Calculated properties

| Formula | Space group | Theory | Mixing enthalpy with respect to Pmm2 Al5N3O3 and Pmm2 Ga5N3O3 [meV/atom] |
|---|---|---|---|
| AlGa4N3O3 | Pmm2 | vdW-DF-cx | 34.83 |